## aluminum arsenide (AlAs), (110) face, 6.0 Å slab
HSE06@PBE results
ionization potential: 5.75 eV
lab value: AlAs (F-43m): ionisation energy 6 eV

## Si2N2O, (110) film, about 9 Å thick
HSE06@PBE results
ionization potential: 7.69 eV

## CaCd₂P₂(112̄0) slab (P3̄m1, No. 164), 4.3 Å slab
DFT (r2SCAN) results
ionization potential: 4.80 eV

## Br₆Cd₂Pb, 2D form
HSE06@PBE results
ionization potential: 7.53 eV

## SSeW (P3̄m1, No. 164), 2D form, 1 ML
DFT (LDA) results
remark: doubtful
ionization potential: 6.01 eV

## monoclinic zirconia(010) slab, 10.5 Å slab
DFT-PBE results
ionization potential: 3.62 eV

## ordered W₀.₅Mo₀.₅Se₂ (Pmma, No. 51), 2D form, 1 ML
optB88-vdW results
ionization potential: 5.32 eV

## silver oxide (Ag₂O), (111) thin film, around 8 angstroms thick, outermost oxygen swapped out for sulfur
HSE06@PBE results
ionization potential: 6.33 eV

## BiSb₃Sn₂Te₈ (Pm, No. 6), 2D form, 1 ML
PBE0@PBE results
ionization potential: 5.24 eV

## CdI2-type hafnium disulfide, 2D form, 2L
optB88-vdW results
ionization potential: 6.75 eV

## MoSeTe (P3̄m1, No. 164), 2D form, 2L
PBE+D3(BJ) results
ionization potential: 4.11 eV

## ordered W₀.₅Mo₀.₅O₂ (Cm, No. 8), 2D form, 1 ML
DFT-PBE results
ionization potential: 6.66 eV

## ordered ZnS₀.₈Se₀.₂(112̄0) slab (R3m, No. 160), 5.7 Å slab
DFT-PBEsol results
ionization potential: 6.02 eV

## CuYOS (R3m), (11-20) surface, 11.4 Å film
DFT (r2SCAN) results
ionization potential: 4.01 eV

## AlNO₄(100) slab (I4̄, No. 82), 9.2 Å slab
r²SCAN+rVV10 results
ionization potential: 7.72 eV

## O₄Sn₃Zn (I4mm, No. 107), 2D form, 1 ML
PBE+D3(BJ) results
remark: doubtful
ionization potential: 5.27 eV

## α-cesium chloride(110) slab, 14.4 Å slab
revPBE results
ionization potential: 5.31 eV
lab value: CsCl (Pm-3m): ionisation energy 7.71 eV (photoelectric threshold)

## AsGa₃PSb(112̄0) slab (P3m1, No. 156), 8.1 Å slab
DFT-PBEsol results
ionization potential: 4.88 eV

## ordered In₀.₄Ga₀.₆As(100) slab (C2, No. 5), 18.5 Å slab
DFT-PBEsol results
ionization potential: 4.78 eV

## ordered SnS₁.₅Se₀.₅ (Cm, No. 8), 2D form, 2L
r²SCAN+D3(BJ) results
remark: doubtful
ionization potential: 6.45 eV

## ordered Zr₀.₂₅Ti₀.₇₅O₂(100) slab (Cmmm, No. 65), 9.7 Å slab
DFT-PBE results
ionization potential: 7.24 eV

## InScN2 (Cm), (010) surface, 3.5 Å film
r²SCAN+D3(BJ)-ATM results
ionization potential: 4.42 eV

## MgO₃Sn₂ (Cmme, No. 67), 2D form, 2L
DFT (LDA) results
ionization potential: 4.11 eV

## O₅TiW(100) slab (Pmn2₁, No. 31), 3.8 Å slab
HSE03 results
ionization potential: 7.90 eV

## silicon disulfide (SiS₂), (110) thin film, thickness ≈ 14 Å
hybrid DFT (HSE06) results
ionization potential: 7.52 eV

## ordered CdSe₀.₅Te₀.₅(112̄0) slab (P3m1, No. 156), 8.9 Å slab
DFT-PBE results
ionization potential: 5.56 eV

## CuPt-ordered In₀.₅Al₀.₅P(112̄0) slab (R3m, No. 160), 8.0 Å slab
PBE0@PBE results
ionization potential: 6.30 eV

## ordered Mg₀.₅Zn₀.₅O(112̄0) slab (P3m1, No. 156), 9.9 Å slab
HSE06@PBE results
ionization potential: 7.25 eV

## galena (lead sulfide) (Fm3̄m, No. 225), (001) face, 9.0 Å slab
DFT (LDA) results
ionization potential: 4.80 eV
lab value: PbS (Fm-3m): ionisation energy 5 eV (photoemission threshold)

## zinc blende cadmium oxide(110) slab, 14.2 Å slab
DFT-PBE results
ionization potential: 5.66 eV

## β-pentalithium aluminate(010) slab, 9.6 Å slab
WC results
ionization potential: 4.78 eV

## cesium magnesium chloride (CsMgCl₃), (112̄0) thin film, thickness t ≈ 7 Å (ordered-cell indices), H substitution at the outermost Cl sites
PBE0@PBE results
ionization potential: 6.58 eV